DFT results

Compound, Space group, Case, Method, Remark, Result
AsPdSc, F-43m, -, LDA (VWN), -, hole effective mass (harmonic mean over directions) 0.187 m_0
Ba6S3Se5Zr, Fmm2, -, revTPSS, doubtful: it includes the strain energy of another functional's geometry, ΔE_f -2.04 eV atom⁻¹
Au2Hf3Nb3, R32, -, PET-OMAD-S (machine-learned potential), -, bulk modulus B_0 151 GPa
S2Te, R-3m, (0001)-plane biaxial strain: -3%, LDA, -, calculated lowest direct band-gap energy E_dir 0.393 eV
ordered RbCl0.25Br0.75, Pm-3m, "ε_[110] = +1.2%, uniaxial", r2SCAN, -, elastic strain energy 0.249 meV atom⁻¹; stress along the uniaxial loading direction (positive for tension) 0.165 GPa
Ir2NbZr2, Immm, lattice fixed to that of Zr2NbCo2, r2SCAN, -, DOS within ~0.2 eV of E_F 0.704 states/eV per atom
C4GaTa2Ti, P2/m, -, PET-MAD-S 1.6 (machine-learned potential), -, volume per atom 10.8 Å³ per atom
NbOsRh2, C2/m, -, PBEsol, -, volume per atom 14.4 Å³ per atom
AlCd2NaS4, I-42m, lattice fixed to that of AgCd2AlS4, r2SCAN, -, nearest-neighbor distance averaged over all atoms 2.361 Å; ⟨d⟩ from the Na site to its 4 NNs 2.638 Å
MgTe6Zn5, P3m1, (10-10)-plane biaxial strain: -0.8%, r2SCAN, -, elastic strain energy 1.046 meV atom⁻¹; average in-plane stress (tensile positive) -0.718 GPa
ordered CdPbS1.5Te0.5, R3m, -, r2SCAN, -, ΔE_f -0.54 eV atom⁻¹
Sr2Sb2O2S3, C2/m, -, HSE06, -, ΔE_f -1.58 eV atom⁻¹
AgC2CuF6O6S2, R3, -, r²SCAN+rVV10, -, effective mass of electrons 1.06 m_0
Be3Hg2Se3Te2, Cm, -, HSE06, -, calculated VBM–CBM gap 1.17 eV
orthorhombic BaSi2, Pnma, "ε_[010] = -2%, uniaxial", PBEsol, -, elastic strain energy 1.945 meV atom⁻¹; stress along the uniaxial loading direction (positive for tension) -1.110 GPa
CaAgLaGa, F-43m, -, r2SCAN, -, volume per atom 26.1 Å³ per atom